First-principles data

additional ruthenium atom in the amorphous Si$_{3}$N$_{4}$ matrix, averaged over the lowest-energy site in each cell; HSE06 on r2SCAN geometries (remark: not checked against measurements; a learned potential made the glass; the guest binds to a flaw of the glass in some cells); (3+/2+) CTL above the VBM: 0.22 eV; (2+/+) CTL above the VBM: 1.35 eV; (+/0) CTL above the VBM: 1.79 eV; acceptor ionization energy (0/-): 2.50 eV
product complex (PC) for the abstraction TaCl$_{5}$(g) + SiCl$_{3}$(g) → TaCl$_{4}$(g) + SiCl$_{4}$(g), spin doublet; ωB97X-D3(BJ); entropy change from the isolated reactants at 298 K and 1 bar: -156.8 J/(mol K); r(Ta–Cl) for the extra bond linking the two reactants: 2.84 angstrom; Mayer bond order for the additional inter-reactant Ta-Cl bond: 0.21; Hirshfeld group charge Q of the atoms originating from the first reactant: -0.28 e; net spin population on the first reactant fragment: 0.96
bare Ru(0001), surface Ru atom (bonded to 9 Ru, and to Si of the adsorbate; level with the adsorbate-free surface's top heavy atom) beside reacted SiMe3Cl (split into C3H9Si (on Ru) and Cl (on Ru)), coverage 0.99 per nm²; RPBE ΔSCF on r2SCAN+rVV10 geometries (remark: its lab check passed, but had no case like this; other products may be lower); E$_{B}$(Ru 3d5/2) (E$_{F}$ = 0, calibrated to one experimental line): 279.57 eV; Ru 3d5/2 core-level shift with respect to the substrate line: -0.43 eV
free-standing single layer of 1T-SnSe$_{2}$ with one adsorbed hydrogen atom; rev-vdW-DF2; most stable charge state for E$_{F}$ at midgap: 1 e
decomposition of surface-bound SiH$_{3}$Br to surface-bound SiH$_{2}$Br and hydrogen adatom on Mo(111); rev-vdW-DF2 (remark: not checked against measurements); reaction energy E$_{rxn}$, non-interacting separate adsorbates: -0.69 eV
gas-phase dissociation Ru(acac)(cod) → Ru(cod) + acac, acac: acetylacetonato, cod: 1,5-cyclooctadiene; ωB97M-V//ωB97X-D3(BJ) (remark: not checked against measurements); BDE(0 K): 4.26 eV
gas-phase dissociation BuPO3H2⁺ (rearranged) → CH3CHCH2CH2P(O)(OH)2⁺ (rearranged) + H, parent molecule: butylphosphonic acid; ωB97M-V//ωB97X-D3(BJ) (remark: not checked against measurements); dissociation energy at 0 K: 1.15 eV
silanol-terminated alpha-cristobalite SiO$_{2}$ (101) surface, 4.9 OH nm⁻², all single silanols, etch step (*O)2(*S)SiF + HF(g) + HF(g) → (*O)(*S)SiF2 + *OH + HF(g) (HF breaking the Si-O back bond, with a second HF as the proton's relay; S in place of one of the site's O neighbours), cell area 1.63 nm²; rev-vdW-DF2//r2SCAN+rVV10 (remark: not checked against measurements); total binding energy of the two co-adsorbed molecules before reaction (negative if bound): -1.24 eV; energy of the separated products relative to the separated reactants: 0.19 eV; lowest reaction energy found among the sites, separated reactants to separated products: -0.26 eV; reaction energy from the separated reactants to the adsorbed products, before desorption: -0.40 eV